Computed values

With MACE-MPA-0 (machine-learned potential), we obtain for SrCaPb2O6 (P4/mmm) (remark: without LO-TO splitting) a highest-frequency Γ mode without LO–TO splitting of 700 cm-1. Calculations on TaMo₃ (Cmmm) with GGA-PBE yield a D(E) averaged from about 0.2 eV below to about 0.2 eV above E_F of 0.473 states/eV per atom and an average v_F of 6.980 10⁵ m/s. With GGA-PBEsol, we obtain for FePb₂TaO₆ (C2/m) a ΔH_f of -1.82 eV per atom. With GGA-PBE, we obtain for Cs₂SnPbCl₃Br₃ (Pm) (1.5 GPa) a m_e* of 0.20 m₀.